{"formula": "Zr₂GeSiO₈", "sg": "I4̄", "xc": "DFT-PBEsol", "remark": "doubtful", "hole mass (harmonic mean over directions) [m_e]": 1.489}
{"formula": "SnGe₂O₆", "sg": "C2/c", "case": "+1% biaxial strain in the (001) plane", "xc": "DFT-r2SCAN", "lowest optical phonon at the zone centre (negative if imaginary) [cm⁻¹]": 71.68}